Computed values

With PBEsol, we obtain for the band of the O-H stretch of OH bonded to Al (one mode per cell) at the reacting site after the step Al-O-H* + HfCl4 → Al-O-HfCl3* + HCl (earlier: AlMe3 monomer binds at O-H and loses Me as CH4, then H2O replaces the grafted group's Me with OH, releasing CH4 (twice)) on low-cristobalite SiO2(101) (single-silanol coverage: 4.9 nm⁻²) (1.6 nm² cell) (remark: the product may have lower forms) a mean length of the bonds involved in the stretch of 0.967 Å.